compound & space group & system & theory & clamped-ion permittivity ε∞ used for AMSET transport calculations \\
\hline
LaBiSe3 & Cmcm & - & perturbation theory (r²SCAN) & 11.5 \\
Tl₃NbSe₄ & I-43m & - & perturbation theory (r²SCAN) & 7.7 \\
LaCuTeS & P2₁/c & - & perturbation theory (r²SCAN) & 10.8 \\
Cu₂Ga₂SeS₃ & C2 & - & perturbation theory (r²SCAN) & 7.9 \\
Tl2SiSe3 & P-1 & - & perturbation theory (r²SCAN) & 7.5 \\
Ag2MgSiTe4 & I-42m & - & perturbation theory (r²SCAN) & 8.0 \\
CaGa₂N₂ & R-3m & - & perturbation theory (r²SCAN) & 7.0 \\
TlIn5S7 & P21/m & - & perturbation theory (r²SCAN) & 8.0 \\
MgCdSi₂As₄ & I-4 & - & perturbation theory (r²SCAN) & 9.9 \\
BiAuSe & Pca21 & - & perturbation theory (r²SCAN) & 19.4 \\
Cu₂InGaTe₄ & I-4 & temperature: 600, bands: hse06, carriers: holes, doping: 19 & perturbation theory (r²SCAN) & 11.6 \\
ZrGe2O6 & P42/mnm & temperature: 900, bands: hse06, carriers: holes, doping: 19 & perturbation theory (r²SCAN) & 4.3 \\
Ag₂BiO₃ & Pnn2 & - & perturbation theory (r²SCAN) & 8.4 \\
Cu₂InBS₄ & I-4 & - & perturbation theory (r²SCAN) & 7.7 \\
Be₂Sn₂AsP₃ & C2 & - & perturbation theory (r²SCAN) & 10.2 \\
Ga₂GeS & I-42d & - & perturbation theory (r²SCAN) & 11.0 \\
Ca₂P₂Se₆ & P2₁/c & - & perturbation theory (r²SCAN) & 6.1 \\
CoScTe & F-43m & - & perturbation theory (r²SCAN) & 16.4 \\
ZnBeO₂ & I-42d & temperature: 300, bands: hse06, carriers: electrons, doping: 19 & perturbation theory (r²SCAN) & 3.6 \\
Bi2PdO4 & P4/ncc & - & perturbation theory (r²SCAN) & 6.6 \\
BaCdSe₂ & Pnma & - & perturbation theory (r²SCAN) & 6.2 \\
BaTeS₃ & Pnma & - & perturbation theory (r²SCAN) & 5.6 \\
IrTe₆Cl₃ & R-3c & - & perturbation theory (r²SCAN) & 8.7 \\
Rb₂Te₃ & Pnma & - & perturbation theory (r²SCAN) & 7.6 \\